Calculated properties

compound & space group & system & theory & remark & result \\
\hline
Ga-Zn-O in the amorphous phase (Ga:Zn at. ratio 1:1) & - & Ga atom (with a share of the trapped electrons; neighbours O at 1.91, 1.92 and 1.99 Å; nearest metal Zn at 2.53 Å; 1.58 Å from the defect) at an O vacancy with one H 2.5 Å away (charge -1; as H on metal; the missing O was bonded to 1 Ga and 2 Zn; the metals nearest to the vacant site are Ga at 1.6 Å, Zn at 1.7 Å, Zn at 2.2 Å, Ga at 2.9 Å and Ga at 3.3 Å) & r²SCAN ΔSCF & not checked against measurements; a learned potential made the glass; metals trap two of the electrons; without the cell's charged background, about 0.2 eV higher per unit of positive charge & core-electron binding energy shift ΔCEBE of Ga 2p from the Ga mean in the defect-free film -0.38 eV \\
SiH$_3$CH$_3$ on diazabutadiene-precovered (0.7 iPr-dad nm⁻²) Si-terminated CoSi$_2$(111) & - & 1.49 nm² cell, iPr-dad: 1,4-diisopropyl-1,4-diazabutadiene & rev-vdW-DF2 & - & C-H bond length of the adsorbed species 1.10 Å; C-Si bond length of the adsorbed species 1.88 Å; Si-H bond length of the adsorbed species 1.50 Å \\
cubic BN & - & pair made of N-site C and a H interstitial defect, q = -1, S = 1/2, approximate Cs symmetry & HSE06 & this charge is never the stable one & total boron spin population 0.68 electrons; total carbon spin population 0.01 electrons; total hydrogen spin population 0.07 electrons; total nitrogen spin population 0.23 electrons \\
amorphous 3:1:2 indium-gallium-zinc oxide & - & In atom (bonded to 5 O; to 6 O without the defect; 2.29 Å from the defect) at an O vacancy holding one H (charge +1; as H on metal; the missing O was bonded to 3 In and 1 Ga; nearest metals Ga at 1.9 Å, In at 2.2 Å, In at 2.3 Å, In at 2.7 Å and Zn at 3.0 Å) & r²SCAN & not checked against measurements; a learned potential made the glass; without the cell's charged background, about 0.2 eV higher per unit of positive charge; with the core hole its sign may differ & initial-state In 1s binding energy relative to the average for indium in the defect-free film 0.35 eV; initial-state chemical shift of the In 1s XPS binding energy from the same atom's defect-free value 0.26 eV \\
H_i point defect near the interface of a-Al$_2$O$_3$ on a-SiO$_2$ & - & distance to interface 1 = 3.6 Å, in a-SiO$_2$, CN(O) = 1 at q = +1, CN(Si) = 1 at q = -1 & HSE06 & one site in one model; its depth differs with its charge & net spin magnetic moment in charge state +1 0.00 μ_B; length of the shortest bond formed by the H atom, with O, charge state +1 0.994 Å; q$_{IAO}$(H), charge state +1 0.40 e \\
the aqueous cleavage of the Ge-H bond of GeH2(SiH3)-H (a cluster model of SiGe) by HF2⁻ with NH4⁺ & - & 3 further explicit waters, etchant at 1 mol/L, its parts already together, direct path with no adduct & LC-ωPBE-D3(BJ)/SMD//B3LYP-D4 & this method missed its lab check; the change with temperature is unreliable; ωB97M-V's barriers for Ge and SiGe are far above those from measured etch rates & log10 of the Eyring rate constant per bond (s⁻¹) at 80 °C and 1 M preassociated etchant -8.5 \\
gaseous CH3CF2 & - & name: 1,1-difluoroethyl radical & G0W0@ωB97X-D3(BJ)//ωB97X-D3(BJ) & not checked against measurements & ionisation energy of occupied level 1, counted from the highest, degenerate levels grouped 9.4 eV; ionisation energy of occupied level 2, counted from the highest, degenerate levels grouped 14.5 eV; ionisation energy of occupied level 3, counted from the highest, degenerate levels grouped 14.9 eV; ionisation energy of occupied level 4, counted from the highest, degenerate levels grouped 15.2 eV; ionisation energy of occupied level 5, counted from the highest, degenerate levels grouped 15.4 eV; ionisation energy of occupied level 6, counted from the highest, degenerate levels grouped 15.5 eV \\
bare Ta(110) surface & - & band of the bend of CH bonded to two C and Ru (mixed with the C-C stretch of CH bonded to two C and Ru; the highest in wavenumber of 6 such; 2 modes per cell) at the reacting site after the step RuCp2 → Ru(C5H5)* + C5H5*, slab model with a cell area of 1.2 nm² & r²SCAN+rVV10 & not checked against measurements; the product may have lower forms & integrated IR absorption intensity per cell, polarised along the surface normal 0.1 km/mol \\
otherwise clean Ge(001)-(2×1) surface & - & reaction SbH* → Sb* + H* (decomposition of an adsorbed fragment; the group's H moves to a surface Ge atom that is three or more bonds from its site) bridging neighbouring atoms of two dimers in one row (Ge and Ge), 2.56 nm² simulation cell & r²SCAN+rVV10 & not checked against measurements & reaction energy, E(products) − E(reactants) -0.40 eV \\
Rh & Fm$\bar{3}$m & randomly placed Zn atoms on Rh sites, 2.9 defects per 100 lattice sites & GGA-PBEsol & - & RMS atomic displacement from lattice sites 0.01 Å; max. principal strain vs. ideal crystal of equal volume, any cell, ±2 % points 0.1 % \\
the reaction CH3* → CH2* + H* on Al/Ir-terminated IrAl(110) precovered with 7.8 CH3 per nm² & - & 1.02 nm² cell & harmonic transition-state theory on RPBE//rev-vdW-DF2 & - & log10(k$_1$/s⁻¹), forward step, T = 200 °C 7.1; log10(k$_1$/s⁻¹), forward step, T = 300 °C 8.2; log10(k$_1$/s⁻¹), forward step, T = 400 °C 8.9; common logarithm of the rate constant of the back reaction in s⁻¹ per site, at 300 °C and unit coverages 5.1 \\
deposition of solid Mo from MoCl$_5$ vapor and 5/4 equiv of gaseous SiH$_4$ with 5/4 SiCl$_4$ and 5/2 H$_2$ as gaseous byproducts & - & - & ωB97M(2) with measured sublimation enthalpies & the same calculation in ωB97M-V missed its lab check & heat of reaction at 298 K (ΔH) -4.58 eV \\
H-terminated InN(000$\bar{1}$) & - & reaction AlCl3(g) + H* → AlCl2* + HCl(g) (exchange with a surface group; the molecule's Cl atom bonds to the surface group's H atom, and the rest of the molecule stays on the surface) at a surface N atom, 0.75 ML H coverage, 1.30 nm² surface cell & r²SCAN+rVV10 & not checked against measurements & E$_{ads}$ of the unreacted molecule (negative = bound) -3.79 eV; energy of reaction between isolated reactants and isolated products -0.51 eV; E$_{rxn}$ with the gaseous product still adsorbed, relative to the separated reactants -0.92 eV; ΔE$_{des}$ of the gaseous product 0.41 eV \\
dissociation of adsorbed CHOH into adsorbed CH and OH on Al/Cu-terminated η2-CuAl(001) (axis setting b < c < a) & - & - & optB88-vdW//rev-vdW-DF2 & the same calculation in rev-vdW-DF2 missed its lab check & E$_a$ from the adsorbed reactant 0.19 eV \\
H adatom on I-precovered, Al-terminated Al$_3$Ti(110) (6.4 I/nm²) & - & periodic surface cell of 1.4 square nanometres & rev-vdW-DF2 & the layer has a lower arrangement that the search missed & q$_{Bader}$(ads) -0.84 e; ΔWF on adsorption 0.03 eV; highest unscaled harmonic adsorbate frequency ω$_{max}$ 1380 cm^-1 \\
gaseous TeO(OH) & - & name: hydroxooxotellurium & binary-encounter-Bethe (BEB) theory on Hartree-Fock orbitals with an ωB97M-V threshold & this method missed its lab check & peak electron-impact total ionization cross section (TICS) 7.18 Å² \\
Si–Si bond scission by HF$_2$⁻ in water for the silicon model cluster SiF$_3$–Si(OH)$_3$ & - & plus 3 explicit H2O, etchant conc. 1 M, proceeding associatively & ωB97M-V/SMD//B3LYP-D4 & this method missed its lab check & gas-phase electronic component of the free-energy barrier at 25 °C 86.3 kJ/mol; continuum solvation contribution to ΔG‡ at 25 °C -33.0 kJ/mol; contribution of the zero-point energy change to the free energy of activation at 25 °C -0.4 kJ/mol; thermal enthalpy contribution to the Gibbs free energy of activation at 25 °C 1.9 kJ/mol; −TΔ‡S (25 °C) -5.9 kJ/mol \\
hydroxylated hexagonal La2O3(0001), with 10.0 OH per nm² & - & reaction O-H* + HfCp(NMe2)3 → O-Hf(C5H5)(NMe2)2* + HNMe2 (first ligand exchange), computational cell spanning 1.20 nm^2 & r²SCAN+rVV10 & - & saddle-point distance R(H···N) of the bond formed in the reaction 1.38 Å; saddle-point distance R(Hf···O) of the bond formed in the reaction 2.15 Å; TS bond length of the scissile O-H bond 1.16 Å; TS bond length of the scissile Hf-N bond 2.29 Å; lower bound for the imaginary frequency ν‡ at the saddle point 890 cm^-1 \\
polar orthorhombic (Pca21) HfO2 with La on 6.25% of the cation sites and V on 6.25% of the cation sites & - & stress-free, one quasi-random Hf28La2V2O64 cell, single domain, axis 1 the long one and 3 along the polarization as counted from fluorite & r²SCAN & not checked against measurements & second-order elastic constant C44 73 GPa; second-order elastic constant C55 50 GPa; second-order elastic constant C66 70 GPa \\
lone O ad-atom directly on RuO$_2$(110), with no layer in between & - & - & rev-vdW-DF2 & the same calculation in r2SCAN+rVV10 missed its lab check on barriers & E$_a$ for hopping along the fast-diffusion direction 1.146 eV \\
In-Ga-O in the amorphous phase (In:Ga at. ratio 1:5) & - & In atom (neighbours O at 2.15, 2.15, 2.18, 2.20, 2.26 and 2.41 Å; nearest metal Ga at 2.98 Å; 4.31 Å from the defect) at an O vacancy holding one H (charge 0; as H on metal; the missing O was bonded to 4 Ga; nearest metals Ga at 1.9 Å, Ga at 2.1 Å, Ga at 2.5 Å, Ga at 2.5 Å and Ga at 2.6 Å) & r²SCAN & a learned potential made the glass; it may ionize in a larger cell; this form is never the stable one in HSE06 & site-projected s spin magnetisation (PAW sphere) 0.006 electrons; spin-up minus spin-down p occupancy of the atom's PAW sphere 0.002 electrons; local d spin magnetization in the PAW sphere 0.001 electrons \\
Ga-Zn-O in the amorphous phase (Ga:Zn at. ratio 5:1) & - & Ga atom (bonded to 4 O at 1.81 to 1.88 Å), quenched structure 3, no defects & r²SCAN with semicore states & such values missed their lab check; a learned potential made the glass & nuclear quadrupole coupling constant C_Q of ⁷¹Ga 26.3 MHz \\
the reaction CH3C(O)2CHCO* → CH3C(CH)(O)O* + CO* on Ir(100) & - & - & optB88-vdW//rev-vdW-DF2 & the same calculation in rev-vdW-DF2 missed its lab check & E$_a$ from the adsorbed reactant 0.75 eV \\
adlayer of Me-amd on Al/Cu-terminated θ-CuAl2(101) & - & 1.41 nm² cell, Me-amd: N,N'-dimethylacetamidinate & rev-vdW-DF2 & the surface itself rearranges; may be far too high, as forms that rebuild the surface were set aside & WF at 5.0 per nm² 2.59 eV; average net Bader charge on each adsorbate at 5.0 nm^-2 -0.86 e \\
amorphous HfSiO4 & - & reaction Si-O + HBr → Si-Br + H-O of one molecule with one Si-O bond, at one 1.62 Å bond picked as typical, with the attacked Si bonded to 4 O, and the leaving O to 2 Si at an angle of 138° to the bond & r²SCAN+rVV10 & a learned potential made the glass; other bonds change too & ΔZPE of reaction (vs. free molecule + bare glass) 0.15 eV \\
dissociation of Si$_3$H$_8$* into SiH$_3$SiH$_2$SiH$_2$* and H* on the Si-terminated HfSi(210) surface (lattice parameters b < c < a) & - & - & harmonic transition-state theory on rev-vdW-DF2 & this method missed its lab check on barriers & log10 γ at 300 °C, γ = reaction probability per gas-surface collision 0.0 \\
surface step MoI$_4$* + H* → MoI$_3$* + HI* on the Mo/Si-terminated (110) surface of tetragonal MoSi$_2$ & - & - & optB88-vdW//rev-vdW-DF2 & the same calculation in rev-vdW-DF2 missed its lab check; no saddle, and the path may rise further & forward barrier on the proposed reaction coordinate, measured from the reactants adsorbed apart from each other 1.50 eV \\
bare monoclinic HfO2(001) & - & C atom (bonded to 3 H and C; 2.1 Å above the adsorbate-free surface's top heavy atom; one of 2 alike) of intact adsorbed AlEt3, coverage 0.95 per nm² & PBEsol ΔSCF on r²SCAN+rVV10 geometries & its lab check passed, but had no case like this; the surface is metastable, as it has a lower form; at best metastable, as a reacted form is lower & binding energy E$_b$ of the carbon 1s level with respect to the vacuum level of the surface without adsorbates (calibrated to one measured line) 289.74 eV \\
vapor-phase oxidative addition (OA) step MoI$_4$ + H$_2$O → MoH(OH)I$_4$ & - & - & ωB97X-D3(BJ) & - & Hirshfeld charge of Mo in the first reactant 0.34 e; bond distance d(O–H) (reactant 2, reacting bond) 0.96 Å; Mayer bond order (MBO) of the reactive O–H bond in the second reactant 1.00; q(O) (Hirshfeld, second reactant) -0.33 e \\
Se-doped AlP (F-43m, 3.8×10²⁰ cm⁻³, 1.56% of P sites substituted) & - & periodically doped with neutral impurities, r2SCAN cell parameters from before doping, excluding SOC & TASK on r²SCAN geometries & not checked against measurements & E$_F$ relative to the CB edge (undoped host, equal number of excess electrons, jellium countercharge) 0.247 eV \\
lone Al ad-atom on W(100) & - & - & transition-state theory on RPBE with r²SCAN+rVV10's prefactor & the same calculation in r2SCAN+rVV10 missed its lab check on barriers & rate constant k$_{hop}$(25 °C) per path, second easiest direction 3.2e-14 s⁻¹; rate constant k$_{hop}$(100 °C) per path, second easiest direction 6.4e-09 s⁻¹; rate constant k$_{hop}$(250 °C) per path, second easiest direction 0.0072 s⁻¹; rate constant k$_{hop}$(400 °C) per path, second easiest direction 16 s⁻¹ \\
pristine Nb(110) & - & ordered monolayer of the carboxylic acid C7H6O2 (R-COOH → RCOO* + ½ H2, R = phenyl), 3.72 molecules/nm², 2 per cell & r²SCAN+rVV10 on rev-vdW-DF2 geometries & this kind of calculation missed its lab check; such changes were mostly too negative; a carboxylate has bent over, and binds through its carbon too & Φ$_{coated}$ − Φ$_{uncoated}$ -1.27 eV \\